First-principles data

Task: estimate the r²SCAN+rVV10 result for A15 V3Ge (Pm-3n) (-4.5% biaxial strain in the (001) plane, other dimensions held).
Answer: computed bandgap energy 0.00 eV
In the lab, unstrained V3Ge (A15, Pm-3n) shows a band gap of 0 eV (a metal, no gap).

Q: What does DFT-PBE give for In3Ga3N4As2 (P3m1) (+1% isotropic strain within the (10-10) plane)?
A: The cell length c is 18.34 angstrom, the crystal density is 5.878 g/cm³, the average nearest-neighbor distance ⟨dNN⟩ is 2.199 angstrom, the shortest As–X distance (X in the first shell) is 2.375 angstrom, the longest As–neighbour distance in the first coordination sphere is 2.550 angstrom and the strain perpendicular to the (10-10) plane is -0.757 %.

Task: estimate the DFT-PBEsol result for PtPd2NiGe4 (Pm).
Answer: average volume per atom 15.3 Å^3/atom

Q: What does DFT-PBEsol give for RuNbP2 (P3m1) (under 6 GPa)?
A: The density of electronic states g(E) within roughly 0.2 eV on either side of the Fermi level is 0.926 states/eV per atom and the Fermi velocity averaged over the Fermi surface is 3.124 10⁵ m/s.

Task: estimate the DFT (LDA) result for TaWMoP3 (P3m1) (+4.5% uniaxial strain along [0001], other dimensions held).
Answer: energy difference ΔE with respect to the unstrained lattice 41.93 meV atom⁻¹ and stress along the uniaxial loading direction (positive for tension) 19.97 GPa

Q: What does DFT-PBEsol give for Ba2AsTaO6 (Pmm2)?
A: The average volume per atom is 14.1 Å^3/atom.

Q: What does DFT-PBEsol give for Ti2TaWN4 (P3m1) (+3% isotropic strain within the (0001) plane)?
A: The a is 2.964 angstrom, the cell length c is 10.99 angstrom, the crystal density is 10.26 g/cm³, the average nearest-neighbor distance ⟨dNN⟩ is 2.165 angstrom, the shortest N–X distance (X in the first shell) is 2.147 angstrom and the longest N–neighbour distance in the first coordination sphere is 2.253 angstrom.

Task: estimate the DFT-PBE result for InSbTe2 (I4/mcm) (lattice fixed to that of InGaTe2) (remark: doubtful).
Answer: density of electronic states g(E) within roughly 0.2 eV on either side of the Fermi level 0.465 states/eV per atom